Calculated properties

Compound; Space group; System; Theory; Remark; Result
Nb2MoWSe8; Pm; -; HSE06+D3(BJ); doubtful: it includes the strain energy of another functional's geometry; heat of formation -0.80 eV per atom
La-Y-Cu compound La4YCu5; P4/mmm; -; PBEsol; -; density of states within about 0.2 eV of the Fermi energy 0.964 states/eV per atom
ordered Mg0.5Cd0.5Te; P1; Ga dopant on a Cd site (site 1 of 2), sublattice concentration 1/8; r2SCAN+D3(BJ); doubtful: the moment doesn't fit the electron count, so bands are partly filled on this k-mesh; "net μ_spin per cell 0.850 Bohr magnetons; largest single-site spin moment (m_max) 0.209 Bohr magnetons"
titanium vanadium nitride TiVN; Cmmm; -; PET-OMAD-S (machine-learned potential); -; atomic volume 11.2 Å³ per atom
Hf-Nb-In compound HfNbIn; I4mm; (110) face, 7.5-Å-thick slab; PBEsol; -; density of states within about 0.2 eV of the Fermi energy 1.354 states/eV per atom
CoAgAl2; I-4m2; Ni substituting for Co, 1 in 9; r2SCAN; doubtful: it includes the strain energy of another functional's geometry; substitution energy -0.66 eV
PdK2F3Br; Amm2; (010) face, 19.8-Å-thick slab; HSE06; -; surface energy per unit area 0.34 J/m²
strontium tantalum nickel arsenide SrTaNiAs2; F222; -; MACE-MPA-0 (machine-learned potential); -; bulk modulus 71 GPa